{"compound": "amorphous In-Ga-Zn-O (In:Ga:Zn = 1:2:1)", "system": "Zn atom (bonded to 5 O; to 4 O without the defect; 2.57 Å from the defect) at interstitial H (charge -1; as a hydroxyl; nearest metals Zn at 2.3 Å, Zn at 2.4 Å, Zn at 2.6 Å, Ga at 2.8 Å and Ga at 3.5 Å)", "method": "LAK on r2SCAN geometries", "remark": "such values missed their lab check; a learned potential made the glass; metals trap two of the electrons, and in HSE06 such forms are almost never as stable as charge +1; includes a lasting rearrangement of the glass", "electric quadrupole interaction constant C_Q(⁶⁷Zn) [MHz]": -20.6}
{"compound": "MoO/Si-terminated Mo3Si(110) with an O precoverage of 11.8 nm⁻²", "system": "1.35 nm² cell", "method": "rev-vdW-DF2", "remark": "the surface itself rearranges; the layer rearranges into a higher form than its reference, and a lower one may exist; the layer has a lower arrangement that the search missed", "smallest bond length between Mo of the adsorbate and Si of the surface [angstrom]": 2.37, "minimum Mo(ads)-Mo(surf) bond distance [angstrom]": 2.86, "smallest bond length between O of the adsorbate and Si of the surface [angstrom]": 1.68, "Mo–O bond length in the adsorbate [angstrom]": 1.91}
{"compound": "gaseous CrBr4", "system": "name: chromium tetrabromide", "method": "binary-encounter-Bethe (BEB) theory on G0W0 levels//ωB97X-D3(BJ)", "remark": "not checked against measurements", "⟨σ_ion v⟩ for Maxwellian electrons at kT_e = 2 eV [m³/s]": 5.8e-16, "⟨σ_ion v⟩ for Maxwellian electrons at kT_e = 3 eV [m³/s]": 5e-15, "⟨σ_ion v⟩ for Maxwellian electrons at kT_e = 5 eV [m³/s]": 3.2e-14, "⟨σ_ion v⟩ for Maxwellian electrons at kT_e = 10 eV [m³/s]": 1.6e-13}
{"compound": "amorphous In-Ga-Zn-O (In:Ga:Zn = 1:4:1)", "system": "Ga atom (neighbours O at 1.89, 1.94, 2.04 and 2.06 Å; H at 1.59 Å; nearest metal Ga at 3.06 Å; 1.59 Å from the defect) at an O vacancy holding one H (charge +1; as H on metal; the missing O was bonded to 1 In and 2 Ga; nearest metals Ga at 2.0 Å, In at 2.1 Å, Ga at 2.2 Å, Ga at 3.1 Å and In at 3.6 Å)", "method": "DFT-r2SCAN", "remark": "such values missed their lab check; a learned potential made the glass", "C_Q (e²qQ/h) of ⁷¹Ga [MHz]": -23.3, "electric-field-gradient (EFG) asymmetry η": 0.89}
{"compound": "ordered In0.5Al0.5P", "space_group": "P-4m2", "system": "C_P, with the pure elements as reservoirs", "method": "r2SCAN with HSE06 band edges", "remark": "not checked against measurements", "ΔHf (EF = E_VBM + Eg/2) [eV]": 2.46, "defect charge state q (EF at midgap) [e]": -1}
{"compound": "amorphous In-Ga-O with In:Ga = 3:1", "system": "In atom (bonded to 6 O; 2.70 Å from the defect) at interstitial H (charge +1; as a hydroxyl; nearest metals Ga at 2.5 Å, In at 2.5 Å, Ga at 2.7 Å, In at 2.7 Å and Ga at 3.0 Å)", "method": "HSE06 on r2SCAN geometries", "remark": "such values missed their lab check, which had only other elements; a learned potential made the glass; includes a lasting rearrangement of the glass", "¹¹⁵In quadrupolar coupling constant C_Q [MHz]": -215}
{"compound": "gaseous Co(tmeda)(C3H9SSi)2 (C3H9SSi has SMILES C[Si](C)(C)[S-])", "system": "from the crystal with space group C2/c, 6 formula units per primitive cell", "method": "r2SCAN on an unrelaxed geometry taken from a crystal", "energy of the S = 1/2 state relative to the S = 3/2 state [kJ mol⁻¹]": 67, "energy of the S = 5/2 state relative to the S = 3/2 state [kJ mol⁻¹]": 379}
{"compound": "m-HfO2", "system": "Ta_Hf–H_i complex, charge -1, C1 symmetry", "method": "PBEsol at r2SCAN's lattice", "H-Ta bond distance at the defect site [angstrom]": 1.819}
{"compound": "Pd", "space_group": "Fm-3m", "system": "in shear on (111) along [-1-12], other stresses relaxed", "method": "DFT-r2SCAN", "remark": "a lower, probably false magnetic state was set aside; past the first instability in r2SCAN", "volume strain εV under 10.5% applied shear strain [%]": 0.4, "volume strain εV under 14% applied shear strain [%]": 0.8, "volume strain εV under 17.5% applied shear strain [%]": 1.3, "volume strain εV under 21% applied shear strain [%]": 1.9, "volume strain εV under 21.9% applied shear strain [%]": 2.1, "volume strain εV under 22.8% applied shear strain [%]": 2.2}
{"compound": "CoAl", "space_group": "Pm-3m", "system": "Br hopping between interstitial positions, under 1 bar each of HBr and H2, as if the solution stayed dilute and no compound formed", "method": "r2SCAN+rVV10 + harmonic transition-state theory on rescaled r2SCAN geometries and vibrations", "remark": "not checked against measurements; run without spin, though r2SCAN would give the crystal moments; the small cell strains the interstitial, raising its energy; the small cell strains the saddle, raising its energy", "log₁₀ of the permeability Φ (atoms m⁻¹ s⁻¹) at 100 °C": -138.0, "log₁₀ of the permeability Φ (atoms m⁻¹ s⁻¹) at 400 °C": -69.0, "log₁₀ of the permeability Φ (atoms m⁻¹ s⁻¹) at 800 °C": -36.9}
{"compound": "free-standing ZrO2 slab (parent phase: monoclinic P21/c, orientation: (111), cation layers: 6)", "system": "bare, doped with 2 Y for Zr and 1 O vacancy per 49 Å² cell, dopants in the second cation layer", "method": "LDA on r2SCAN+rVV10 geometries", "remark": "not checked against measurements", "dopant solution energy (bixbyite Y2O3 consumed, monoclinic ZrO2 formed) [eV per Y]": 0.115, "ΔE_vac(doped) − ΔE_vac(undoped) with ΔE_vac taken as dopant-side face minus far face [eV]": -0.67}
{"compound": "ordered Ga0.875Al0.125As", "space_group": "F-43m", "system": "Cu_Al, an ordered alloy, in the growth that favours it most, with chemical potentials relative to the elements of 0 eV for Cu and -1.24 eV for Al", "method": "r2SCAN with HSE06 band edges", "remark": "not checked against measurements", "E_form at the VBM (q = 0) [eV]": 1.51, "E_form at the VBM (q = -1) [eV]": 1.65, "E_form at the VBM (q = -2) [eV]": 2.25, "ΔHf (EF = E_VBM + Eg/2) [eV]": 0.77}
{"compound": "4H-SiC", "space_group": "P63mc", "system": "vanadium (V, which isn't a vacancy) on Si's site next to interstitial F, in its lowest form at each charge", "method": "DFT-r2SCAN", "remark": "not checked against measurements", "lowest eigenvalue of the elastic dipole tensor in charge state 0 (positive for lattice expansion) [eV]": 14.2, "intermediate eigenvalue of the elastic dipole tensor in charge state 0 (positive for lattice expansion) [eV]": 14.9, "largest principal value of the elastic dipole tensor in charge state 0 (positive for lattice expansion) [eV]": 16.6}
{"compound": "near-interface V_Ga at the Al2O3/In0.5Ga0.5As(001) interface, As-terminated", "system": "5.4 Å into the In0.5Ga0.5As from interface 1, the upper As-terminated (001) face of In0.5Ga0.5As against Al2O3, at a site bonded to 4 As", "method": "DFT-HSE06", "remark": "one site in one model; a metastable level; this method missed its lab check", "trap energy ET − EV for the -2/-3 transition, with respect to the In0.5Ga0.5As valence band [eV]": 0.52, "distance below the In0.5Ga0.5As CBM of the Fermi level at which charge states -2 and -3 have equal formation energy [eV]": 0.00, "ε(-2/-3) − E_VBM, a-Al2O3 [eV]": 4.58, "thermodynamic transition level (-2/-3), energy below the conduction band minimum of amorphous Al2O3 [eV]": 0.85}
{"compound": "WCl5* + Si* → WCl4* + SiCl* at the Si-terminated (112) facet of tetragonal WSi2 with 14.5 Si per nm² already preadsorbed", "system": "1.24 nm² cell", "method": "r2SCAN+rVV10//rev-vdW-DF2", "remark": "the same calculation in rev-vdW-DF2 missed its lab check on clean surfaces' barriers; the surface itself rearranges; an adsorbed state may be short-lived; the layer rearranges into a lower form than its reference; the barrier may be too high, as the path starts above the reactants' lowest state; the search may have missed a lower arrangement of the layer; the path may rise further; only an estimate, as no saddle converged; further bonds break past the saddle", "reverse barrier referenced to the products adsorbed separately [eV]": 2.70}
{"compound": "Mg/Nb co-doped tetragonal ZrO2 (P42/nmc) with 6.25% Mg and 12.5% Nb on the cation sites", "system": "stress-free, one quasi-random Zr26Nb4Mg2O64 cell", "method": "r2SCAN+rVV10", "unit-cell volume per cation site [Å^3]": 33.33}